Calculated properties

| compound | space group | system | functional | remark | result |
|---|---|---|---|---|---|
| In5GaP2As4 | P3m1 | neutral As-on-P antisite defect (next to 4 In), 36-atom cell, from the pure elements | MS-PBEl | doubtful: it includes the strain energy of another functional's geometry | E_form 0.0 eV |
| Sr3MnN3 | P6_3/m | S-for-N substitution, 1 in 12 | r2SCAN | - | substitutional energy -0.9 eV |
| cubic antiperovskite Ba3SnO | - | S-for-O substitution, 1 in 8 | HSE06 | - | substitutional energy 1.8 eV |
| LaCuIn2 | Cmcm | - | LDA | doubtful: it includes the strain energy of another functional's geometry | formation energy -0.4 eV/atom |
| HgZnS2 | Pna21 | - | SevenNet-0+D3(BJ) (machine-learned potential) | - | formation energy -0.5 eV/atom |
| Ta3Se4 | P6_3/m | (0001) slab, 8.5 Å film | HSE06 | - | workfunction 4.3 eV |
| ordered Be2Hf0.75Zr0.25 | Fmmm | - | PBEsol | - | longitudinal acoustic velocity (polycrystalline average) 5.991 km s⁻¹; polycrystalline shear wave velocity 3.731 km s⁻¹; θ_D from elastic constants 521.2 K |
| Ba3ScTa2O9 | P-3m1 | neutral Ta vacancy, 30-atom cell | HSE06 | - | average DOS within approximately ±0.4 eV of the Fermi level 0.382 states/eV per atom |